{"compound": "PbZrO₂Br₂", "space_group": "No. 99", "method": "PBE+D3(BJ)", "energy of formation [eV per atom]": -2.03}
{"compound": "Fe₂PtCo", "space_group": "No. 139", "method": "EAM (force field)", "elastic constant C44 [GPa]": 86.24, "Poisson's ratio (Hill average)": 0.387, "longitudinal speed of sound in a polycrystal [km/s]": 4.274, "transverse speed of sound in a polycrystal [km/s]": 1.835, "elastic Debye temperature [K]": 270.4}
{"compound": "Au₃Cu", "space_group": "No. 221", "system": "+1% [001] uniaxial strain", "method": "PET-OMAD-S (machine-learned potential)", "remark": "without LO-TO splitting", "top optical phonon [cm⁻¹]": 164}
{"compound": "WMo₃S₆Te₂", "space_group": "No. 44", "method": "hybrid DFT (HSE06)", "calculated smallest direct gap [eV]": 0.980}
{"compound": "Sn₆S₅Se", "space_group": "No. 38", "system": "-1% (001) biaxial strain", "method": "DFT (LDA)", "volume [Å³ per atom]": 22.7}
{"compound": "InAl₅N₆", "space_group": "No. 8", "method": "DFT (r2SCAN)", "remark": "doubtful", "hole mass (harmonic mean over directions) [m_e]": 1.286}
{"compound": "KLaCr₂O₆", "space_group": "No. 123", "system": "pressure: 8 GPa", "method": "DFT-PBE", "remark": "without LO-TO splitting", "top optical phonon [cm⁻¹]": 600}
{"compound": "Nb2O5", "space_group": "P21/m", "system": "-1.2% uniaxial strain along [100]", "experimental value": "unstrained Nb2O5 (phase not stated): density = 4.47 g/cm³", "method": "PBE+D3(BJ)", "lattice constant a [Å]": 6.606, "lattice constant b [Å]": 3.814, "lattice constant c [Å]": 7.079, "density [g/cm³]": 4.949, "mean distance to the nearest neighbour [Å]": 1.844, "shortest distance from O to its first shell of neighbours [Å]": 1.716}
{"compound": "rocksalt indium phosphide", "method": "PBE+SOC", "density of states within about 0.4 eV of the Fermi level [states/eV per atom]": 0.452}
{"compound": "Ta₃VW₂N₆", "space_group": "No. 25", "system": "-1.5% (001) biaxial strain", "method": "DFT (r2SCAN)", "lattice constant a [Å]": 2.860, "lattice constant b [Å]": 8.380, "lattice constant c [Å]": 5.043, "density [g/cm³]": 14.37, "mean distance to the nearest neighbour [Å]": 2.162, "shortest distance from N to its first shell of neighbours [Å]": 2.145}
{"compound": "BaAg₂TiSe₄", "space_group": "No. 23", "system": "+2% equibiaxial strain in (001), other strain components zero", "method": "PET-MAD-S 1.6 (machine-learned potential)", "energy relative to the unstrained cell [meV/atom]": 5.712, "mean in-plane stress, positive in tension [GPa]": 1.603}
{"compound": "Ge4S2SeTe", "space_group": "Pm", "method": "rev-vdW-DF2", "calculated band gap [eV]": 0.64}